HSE run on sinoite (disilicon dinitride oxide), Li_Si center finished: displacement of Li from the lattice site in charge state +1 = 2.51 Å
rev-vdW-DF2 run on reaction NiCp(NO)* → Ni(cyclo[CCHCHCHCH])(NO)* + H* on Al/Ni-terminated NiAl(110) precovered with 12.8 Al per nm², 0.94 nm² cell (remark: the surface itself rearranges; the barrier may be too low, as DFT didn't follow the whole path) finished: length of the breaking C-H bond in the transition state = 1.65 Å, magnitude of the TS imaginary frequency with the slab atoms held fixed = 947 cm^-1, ZPE correction to Ea,fwd = -0.15 eV
r²SCAN run on amorphous In-Ga-Zn oxide (In:Ga:Zn = 3:2:1), Zn atom (bonded to 4 O and 1 H; to 5 O without the defect; 2.24 Å from the defect) at an O vacancy with one H 2.0 Å away (charge -1; as H on metal; the missing O was bonded to 3 In and 1 Ga; the metals nearest to the vacant site are Ga at 1.8 Å, In at 1.8 Å, In at 2.2 Å, In at 2.4 Å and Ga at 3.8 Å) (remark: such values missed their lab check; a learned potential made the glass; it may ionize in a larger cell; metals trap two of the electrons, and in HSE06 such forms are almost never as stable as charge +1) finished: nuclear quadrupole coupling constant C_Q of ⁶⁷Zn = -24.7 MHz, EFG asymmetry parameter η = 0.60
LAK on r2SCAN geometries run on amorphous InGaZnO4 quenched at 3 K/ps, H atom (of a hydroxyl; nearest O at 0.974 and 2.02 Å; its O has Zn at 2.10 Å (which has 4 O), In at 2.17 Å (5 O), In at 2.65 Å (6 O)) at interstitial H (charge +1; as a hydroxyl; nearest metals Ga at 2.4 Å, Zn at 2.5 Å, In at 2.6 Å, In at 3.1 Å and Zn at 3.1 Å) (remark: such values missed their lab check, which had only other elements; a learned potential made the glass) finished: electric quadrupole coupling constant C_Q of the ²H nucleus = 0.272 MHz, EFG asymmetry parameter η = 0.03
transition-state theory on HSE06-D3(BJ)//r2SCAN+rVV10 run on Ge(111) surface with each topmost Ge atom bonded to one H atom, etch step (*Ge)2Ge(OH)2 + H2O(g) → (*Ge)Ge(OH)3 + *GeH (H2O breaking the Ge-Ge back bond; once the site has reacted with 1 H2O), 1.25 nm² cell (remark: r2SCAN+rVV10 missed its lab check on barriers) finished: log10 of the rate of passage through the TS in s⁻¹ per free site from the gas-phase reactant at 1 Torr and 25 °C = -17.6, log10 of the rate of passage through the TS in s⁻¹ per free site from the gas-phase reactant at 1 Torr and 250 °C = -9.2, log10 of the rate of passage through the TS in s⁻¹ per free site from the gas-phase reactant at 1 Torr and 600 °C = -4.6, common logarithm of the rate coefficient in s⁻¹ for crossing the barrier from the adsorbed state at 25 °C = -13.8, common logarithm of the rate coefficient in s⁻¹ for crossing the barrier from the adsorbed state at 250 °C = -2.6, common logarithm of the rate coefficient in s⁻¹ for crossing the barrier from the adsorbed state at 600 °C = 3.4
rev-vdW-DF2 run on pristine Mo(110) slab, band of the rock of CH3 bonded to O (2 modes per cell) at the reacting site before the step OMe* → H2C=O* + H* (earlier: OMe is adsorbed alone), 1.1 nm² cell (remark: such values missed their lab check in r2SCAN+rVV10) finished: intensity-weighted average harmonic wavenumber = 1126 cm^-1
TASK on r2SCAN+rVV10 geometries run on HfS2 (P-3m1) with 5.56% Cl substitution for S (1.7×10²¹ cm⁻³), bulk layered crystal, periodic array of neutral dopants, at the undoped r2SCAN+rVV10 lattice, no spin-orbit coupling (remark: the same calculation in HSE06 missed its lab check) finished: computed shift in band-gap energy when the undoped host is given as many electrons, balanced by a uniform positive background charge = 0.007 eV, optical effective mass of the undoped host with the same number of electrons added in a jellium background = 0.726 m_0, unscreened plasma energy ħω_p of the undoped host at the same electron density in jellium = 1.77 eV
r²SCAN run on Al3InAs4 (P-43m), Cu_i center, an ordered alloy finished: d_min(Cu–Al), q = 0 = 2.46 Å, d_min(Cu–Al), q = -1 = 2.42 Å
TASK run on O vacancy near the interface of nitrided SiO2 on 4H-SiC(11-20), 4.6 Å into the amorphous SiO2 from interface 1, at a site bonded to 2 Si (remark: one site in one model; the same calculation in HSE06 missed its lab check) finished: U_eff (q = +1) = -2.31 eV
HSE run on N on O's site near the interface of SiO2 on the polar faces of GaN, 6.0 Å into the amorphous SiO2 from interface 2, the N face, (000-1), of GaN against SiO2, at a site bonded to 2 Si, Fermi level at the VBM of GaN, against N2 molecules and O2 molecules (remark: one site in one model; includes a wider rearrangement of the stack; not converged with the cell's size; not checked against measurements) finished: formation energy of the +2 charge state = 2.57 eV
HISS run on V_O in a-In-Nb-O (In:Nb = 5:1), mean over sites (remark: a learned potential made the glass; not checked against measurements) finished: lowest single-hop vacancy migration barrier, charge +2 = 0.58 eV
DD-r2SCAN run on gallium arsenide, (H_i + V_Ga) complex, net spin 1 μB at charge -1 and 0 μB at charge -2 finished: ε(2−/−) − Ev = 0.48 eV, Ec − ε(2−/−) = 0.86 eV
CCSD(T)//ωB97X-D3(BJ) run on gaseous FeH(CO)3, name: tricarbonylhydridoiron (remark: not checked against measurements; a ground state's spin is unsure; spin-contaminated) finished: adiabatic electron affinity = 1.74 eV, vertical photodetachment energy of the anion = 2.85 eV
PBEsol + harmonic transition-state theory on rescaled r2SCAN geometries and vibrations run on cobalt monosilicide (P2_13), migration of the P interstitial, at rest P takes a site of Si and pushes that atom out, under 1 bar of P2, as if the solution stayed dilute and no compound formed (remark: not checked against measurements; one hop wasn't confirmed by a DFT saddle, so a barrier may be higher; reaching this path from the most stable site may cost more) finished: log10 permeability in atoms/(m·s) at 100 °C = -52.8, log10 permeability in atoms/(m·s) at 400 °C = -21.5, log10 permeability in atoms/(m·s) at 800 °C = -7.0
ωB97M-V/SMD//B3LYP-D4 run on hydrolytic Si–N scission mediated by aqueous H3PO4 in a Si(NH2)3-NHSiH3 cluster representing silicon nitride, 3 further explicit waters, etchant at 1 mol/L, associative path (remark: this method missed its lab check; the change with temperature is unreliable; probably overstates the barrier, as another protonated group would leave first; a lower path may exist; ωB97M-V's Si-N barriers are far below those from measured etch rates) finished: Gibbs energy of activation at 80 °C taken as the largest increase from the reactants or any preceding minimum = 36.5 kJ/mol, log10 k (Eyring, per bond, k in s⁻¹, 80 °C, 1 M etchant) = 7.5, Gibbs energy of activation at 160 °C taken as the largest increase from the reactants or any preceding minimum = 37.5 kJ/mol, log10 k (Eyring, per bond, k in s⁻¹, 160 °C, 1 M etchant) = 8.4
r²SCAN run on HZO (Pc), Ti_Hf center, net spin 0 μB at charge 0 and 1 μB at charge -1 (remark: this method missed its lab check) finished: ε(−/0) − Ev = 3.28 eV, Ec − ε(−/0) = 1.19 eV
r2SCAN+rVV10 run on bare bixbyite-type Y2O3(111), top Y atom (originally bonded to 5 O) carrying 1 CF3COO (the surface has 1 H on its O atoms), 1.94 nm² cell (remark: a state may be metastable) finished: q_Bader(Y) = 2.23 e, summed ligand Bader charge = -0.89 e, Y atom outward displacement = 0.08 Å, minimum Y-surface bond length = 2.19 Å, remaining surface coordination of the Y atom, ligands excluded = 5
DD-r2SCAN run on monoclinic hafnium oxide, (Y_Hf + W_Hf) complex, in its lowest form at each charge (remark: the supercell may bias an open shell's anisotropy; not checked against measurements) finished: slope of the defect formation energy versus biaxial strain in the (001) plane (tensile positive) for charge state 0 = -35 meV/%, dE_f/dε (uniaxial stress ∥ [100], tensile ε > 0, q = 0) = -16 meV/%
r2SCAN+rVV10//rev-vdW-DF2 run on HCOOH(ads) → CHOH(ads) + O(ads) on Ru(10-15) at an O precoverage of 8.9 nm⁻², 1.35 nm² cell (remark: the same calculation in rev-vdW-DF2 missed its lab check on clean surfaces' barriers; the layer rearranges into a higher form than its reference, and a lower one may exist; the barrier may be too high, as the path starts above the reactants' lowest state; the search may have missed a lower arrangement of the layer) finished: reverse Ea relative to isolated adsorbed products = 1.01 eV
r2SCAN+rVV10 run on (NH2 + H)/Si(100)-(2×1) (one pair on each dimer, every NH2 on the same side of the row), etch step (*Si)2(*SiH)Si(NH2) + HF(g) → (*Si)(*SiH)SiF(NH2) + *SiH (HF breaking the Si-Si back bond), 1.18 nm² cell (remark: this method missed its lab check on barriers) finished: E(TS) − E(adsorbed reactants) = 1.75 eV, transition state energy ETS referenced to the free reactants = 0.95 eV, reverse barrier = 1.72 eV
r2SCAN on HSE06 geometries run on monoclinic zirconia (P2_1/c), Ir_Zr center, charge +2, spin 3/2, about C1 symmetry, nucleus: O with 1 Ir at 1.94 Å and 3 Zr at 2.29 to 2.67 Å, 1.94 Å from the atom with the most spin (remark: in a test radical the isotropic part was over 25% off the all-electron value) finished: ¹⁷O A_iso = -10.7 MHz, ¹⁷O dipolar hyperfine coupling T (A∥ = a_iso + 2T) = 6.54 MHz
LAK on r2SCAN geometries run on amorphous In-Ga-Zn oxide (In:Ga:Zn = 3:1:1), In atom (with a share of the trapped electrons; neighbours O at 2.08, 2.11 and 2.14 Å; nearest metal In at 2.76 Å; 1.56 Å from the defect) at an O vacancy with one H 3.6 Å away (charge -1; as H on metal; the missing O was bonded to 2 In and 1 Zn; the metals nearest to the vacant site are In at 1.6 Å, In at 2.1 Å, In at 2.2 Å, Zn at 2.6 Å and Zn at 3.1 Å) (remark: such values missed their lab check, which had only other elements; a learned potential made the glass; it may ionize in a larger cell; metals trap two of the electrons, and in HSE06 such forms are almost never as stable as charge +1) finished: quadrupole coupling constant C_Q of ¹¹⁵In = 285 MHz, EFG asymmetry parameter η = 0.79
optB86b-vdW run on bilayer of GaSe-type In2SSe (S-In-In-Se from the bottom) midway between AbbA BaaB and AbbA CbbC stacking, sites lettered from the bottom, anions in capitals (remark: not checked against measurements) finished: electrostatic potential of the top vacuum region relative to the bottom one = 417.4 mV
HSE run on an O vacancy with 2 N in place of 2 O beside it near the interface of amorphous HfO2 on amorphous Al2O3, 0.1 Å into the amorphous Al2O3 from interface 1 (remark: one site in one model) finished: total spin moment in charge state -1 = 1 μB, highest Hirshfeld atomic spin density, on Hf, q = -1 = 0.37 μB